Simulation summary

formula & symmetry & case & functional & remark & net spin moment of the cell [μB] & largest spin moment on one atom [μB] \\
\hline
magnesium orthosilicate & Fddd, #70 & Al_{Si}, 1/4 substitution & AM05 & - & 1 & 0.125 \\
kesterite-type copper zinc germanium sulfide & - & Sc_{Cu} (site 1 of 2), 1/8 substitution & r²SCAN+rVV10 & doubtful: the moment doesn't fit the electron count, so bands are partly filled on this k-mesh & 0.518 & 0.198 \\
titanium trifluoride & Pm-3m, #221 & Mn_{Ti}, 1/8 substitution & r2SCAN meta-GGA & - & 11 & 4.372 \\
tetragonal hafnium oxide & - & Fe_{Hf}, dopant: Fe, 12.5% & DFT (PBEsol) & - & 4 & 3.061 \\